Within rev-vdW-DF2, adsorbed RhF6 on Rh(111) with preadsorbed O at 9.9 atoms/nm² (surface cell area 1.01 nm²) (remark: the layer rearranges into a higher form than its reference, and a lower one may exist; the search may have missed a lower arrangement of the layer) is found to have a nearest-neighbour F_ads–Rh_surf distance of 2.07 Å and a max. Rh-F bond length (adsorbate) of 2.00 Å.